DFT results

At the DFT-PBEsol level, Ba3Sc2Cr2As2O5 (space group I4/mmm) (-2% biaxial strain in the (100) plane) shows a V/N of 16.8 Å³/atom.

At the r2SCAN+rVV10+SOC level, cuprous telluride (space group No. 63) shows an E_f of 0.03 eV atom⁻¹. Measurements on Cu2Te (phase not stated) find a formation enthalpy of -10 kcal/mol (298 K).

At the PET-OMAD-S (machine-learned potential) level, BaLa2MgS5 (space group I4/mcm) (+2% uniaxial strain along [110]) shows a strain energy Es of 1.572 meV per atom and a σ_uniaxial (tensile > 0) of 1.088 GPa.

According to MACE-MPA-0 (machine-learned potential), Ti4RuZn (space group P4/mmm) has an E_f of -0.33 eV atom⁻¹.

At the HSE03 level, Cd5S4Se (space group No. 87) (uniaxial strain ε = +2% along [001]) shows a calculated Eg (direct) of 1.065 eV and a median of the energy distribution of optical transitions of 5.112 eV.

According to SevenNet-0 (machine-learned potential), Ti3Sn (space group No. 221) (-0.8% equibiaxial strain in (001)) has a strain energy Es of 0.503 meV per atom and a half-trace of the in-plane stress tensor (compression negative) of -0.563 GPa.

At the PET-MAD-S 1.6 (machine-learned potential) level, Ba2Ir2Al7Cd (space group No. 10) shows an E_f of -0.51 eV atom⁻¹.

According to PET-OMat-S (machine-learned potential), La9Rh2Sn3 (space group No. 164) has a V/N of 32.8 Å³/atom.